DFT results

We ran HSE06 on the (101) face of Br4 I2 Rb2 Te1 (I4/m) (slab thickness = 19.1 Å) and found that its VBM depth below vacuum is 6.33 eV.